Compound  Space group  Functional  Mixing energy relative to Sr2OI2 and Sr2OBr2 in the Ibam structure [meV/atom]
Sr2OIBr  Ima2, orthorhombic  WC  9.859